| formula | theory | remark | D(0 K) [eV] |
|---|---|---|---|
| anion dissociation (GaH<sub>2</sub>I⁻ → GaH<sub>2</sub> + I⁻, gas phase) | ωB97M-V//ωB97X-D3(BJ) | not checked against measurements | 1.21 |
| TiHF<sub>3</sub>⁺(g) dissociating from its rearranged geometry to TiHF<sub>2</sub>(g) and F⁺(g) | ωB97M-V//ωB97X-D3(BJ) | not checked against measurements | 13.88 |
| the gas-phase dissociation AlH2(OMe)⁺ → AlH(OMe) + H⁺ | ωB97M-V//ωB97X-D3(BJ) | not checked against measurements | 7.30 |
| elimination of a neutral Cl atom from the gas-phase TiCl<sub>3</sub>(NSi<sub>2</sub>H<sub>6</sub>)⁺ cation, with rearrangement of the resulting TiCl<sub>2</sub>(NSi<sub>2</sub>H<sub>6</sub>)⁺ | ωB97M-V//ωB97X-D3(BJ) | not checked against measurements; the ion is at best metastable | 1.77 |
| anion dissociation (MoO<sub>2</sub>Cl(OH)⁻ → MoOCl(OH) + O⁻, gas phase) | ωB97M-V//ωB97X-D3(BJ) | not checked against measurements; unsure, as CCSD(T) disagrees | 6.74 |
| the gas-phase dissociation AlH(NEtMe)⁻ → Al(NEtMe) + H⁻ | ωB97M-V//ωB97X-D3(BJ) | not checked against measurements | 2.01 |
| gas-phase dissociation AlH(SiMe3)⁺ → Al(SiMe3)⁺ + H | ωB97M-V//ωB97X-D3(BJ) | not checked against measurements | 2.82 |
| the gas-phase dissociation CoH(CO)4⁻ (rearranged) → Co(CO)4 + H⁻ | ωB97M-V//ωB97X-D3(BJ) | not checked against measurements; the double hybrid and the other functionals disagree | 2.09 |
| the gas-phase dissociation ZnCl2(NH3)⁻ → ZnCl(NH3)⁻ (as loosely held pieces) + Cl | ωB97M-V//ωB97X-D3(BJ) | not checked against measurements | 3.30 |
| gas-phase dissociation ZnCl2(AsH3)⁺ (in loosely held pieces) → ZnCl(AsH3)⁺ + Cl | ωB97M-V//ωB97X-D3(BJ) | not checked against measurements; DFT may falsely share the charge between the ion's pieces | 1.34 |
| anion dissociation (OsO<sub>3</sub>F⁻ → OsO<sub>2</sub>F + O⁻, gas phase) | ωB97M-V//ωB97X-D3(BJ) | not checked against measurements | 5.32 |
| gas-phase dissociation Te(SiMe3)Cl⁻ → Te(SiMe3) + Cl⁻ | ωB97M-V//ωB97X-D3(BJ) | not checked against measurements | 0.74 |
| Sn + Cl⁻ dissociation channel of gas-phase SnCl⁻ | ωB97M-V//ωB97X-D3(BJ) | not checked against measurements; an atom's spin-orbit lowering may be too small | 1.60 |
| bond cleavage in gaseous WClBr₄⁻ yielding WBr₄⁻ and a neutral Cl atom | ωB97M-V//ωB97X-D3(BJ) | not checked against measurements; far from the other functionals | 3.78 |
| gas-phase dissociation SnMe3Ph⁻ → SnMe2Ph + CH3⁻ | ωB97M-V//ωB97X-D3(BJ) | not checked against measurements; the ion is at best metastable | 2.31 |
| gas-phase dissociation GeMe(OMe)2⁻ → GeMe(OMe) + OCH3⁻ | ωB97M-V//ωB97X-D3(BJ) | not checked against measurements | 2.61 |
| SiH + CF<sub>3</sub>⁺ product channel in the gas-phase dissociation of SiH(CF<sub>3</sub>)⁺ | ωB97M-V//ωB97X-D3(BJ) | not checked against measurements | 2.52 |
| anion dissociation (MgF(NH<sub>2</sub>)⁻ → Mg(NH<sub>2</sub>) + F⁻, gas phase) | ωB97M-V//ωB97X-D3(BJ) | not checked against measurements | 3.09 |
| gas-phase dissociation Ti(NMe2)(OH)⁺ → Ti(OH)⁺ + NMe2 | ωB97M-V//ωB97X-D3(BJ) | not checked against measurements; unsure, as CCSD(T) disagrees | 3.76 |
| the gas-phase dissociation BMe(OMe)⁻ → B(OMe) + CH3⁻ | ωB97M-V//ωB97X-D3(BJ) | not checked against measurements | 2.43 |
| gas-phase dissociation Sn(OMe)4⁺ → Sn(OMe)3 + OCH3⁺ (rearranged) | ωB97M-V//ωB97X-D3(BJ) | not checked against measurements | 0.95 |
| anion dissociation (SeHCl⁻ → SeCl + H⁻, gas phase) | ωB97M-V//ωB97X-D3(BJ) | not checked against measurements | 3.89 |
| the gas-phase dissociation TeH(CF3)⁻ → TeH + CF3⁻ | ωB97M-V//ωB97X-D3(BJ) | not checked against measurements | 1.00 |
| the gas-phase dissociation AsCl2(NEt2)⁻ → AsCl(NEt2) + Cl⁻ | ωB97M-V//ωB97X-D3(BJ) | not checked against measurements | 1.08 |